First-principles data

When a neutral vacant Nb site (Va_Nb) (site 3 of 3) in TiNb5C3 (space group R3) (36 atoms per supercell, pure elements as reference) is calculated with SevenNet-0 (machine-learned potential), the formation energy is 3.78 eV.
When Zr4In2N(001) surface (space group I41/amd) (t_film = 13.8 Å) is calculated with r²SCAN, the surface energy is 1.17 J/m2.
We ran EAM (force field) on Pd4Ni2Pt3 (space group Fmm2) and found that its bulk modulus is 237 GPa.
We ran optPBE-vdW on Hf3Zr2S8Te2 (space group Cm) (remark: doubtful: it includes the strain energy of another functional's geometry) and found that its formation energy is -1.56 eV/atom.
We ran PET-OMat-S (machine-learned potential) on SnZn3S4 (space group P-43m) (remark: doubtful: the cell is unstable against strain in DFT) and found that its bulk modulus is 56 GPa.
When a (100) film of ZrAgAl (about 11 Å thick, with zinc in place of the outermost silver) is calculated with r²SCAN, the density of states within about 0.2 eV of the Fermi level is 0.508 states/eV per atom.
When a neutral vacant Pt site (Va_Pt) (site 2 of 3) in Y2Pt4CuGe3 (space group P-4m2) (30 atoms per supercell, pure elements as reference) is calculated with GGA-PBEsol, the formation energy is 1.10 eV.
When neutral Cu at an interstitial site (Cu_i) in Mg2VIn3S8 (space group R-3m) (calculated in a cell of 28 atoms) is calculated with r²SCAN, the density of states within about 0.4 eV of the Fermi level is 0.152 states/eV per atom, the spin polarisation near the Fermi level is 99.84 %, the net spin moment of the cell is 5 μB and the largest spin moment on one atom is 2.285 μB.
When Zn replacing Al (Zn_Al) (site 3 of 4) in NbMoCoAl9 (space group P312) (substitution level 1/27) is calculated with r²SCAN, the substitution energy is 0.74 eV.
We ran PBEsol+SOC on Ba replacing Ce (Ba_Ce) in α-NaFeO2-type KCeS2 (substitution level 1/7) (remark: doubtful: the moment doesn't fit the electron count, so bands are partly filled on this k-mesh) and found that its net spin moment of the cell is 4.643 μB, its largest spin moment on one atom is 0.753 μB and its largest orbital moment on one atom, in size is 0.723 μB.
We ran GGA-PBEsol on a neutral vacant Ru site (Va_Ru) (next to 4 Nb and 4 Ti) in Ti3TaNb2Ru6 (space group P-3m1) (calculated in a cell of 36 atoms) and found that its density of states within about 0.4 eV of the Fermi level is 0.879 states/eV per atom.
When Nb replacing Ta (Nb_Ta) in TaVPd6 (space group P4/mmm) (substitution level 1/4) is calculated with r²SCAN (remark: doubtful: the average over energy may be far from the value at the Fermi level itself, and can even change the other way), the spin polarisation near the Fermi level is 65.06 %.
When Sc3RuGa2Al3 (space group P31m) is calculated with LDA, the density of states within about 0.4 eV of the Fermi level is 0.570 states/eV per atom.
When Ta substituting for Sc in BaSc2S3 (space group P-3m1) (1 in 8) is calculated with HSE (remark: doubtful), the substitution energy is 3.28 eV.
We ran r²SCAN on Sr6N2BiSb (space group Fm-3m) and found that its bulk modulus is 49 GPa.
When a (010) film of Al2Si2O7 (slab thickness of about 12 Å, surface indexed in the ordered cell) is calculated with LDA, the electron affinity is 3.33 eV.